Formula, Symmetry, Case, Theory, Density of electronic states g(E) within roughly 0.4 eV on either side of the Fermi level [states/eV per atom]
Ag1 Se3 Sn2 Te1, R3̄m, -, PBEsol+D3(BJ), 0.401
Al3 Co1 Sc3 Sn2, P31m, "gallium incorporated on the aluminum sublattice (Ga_Al), 1 in 9", DFT-PBEsol, 0.450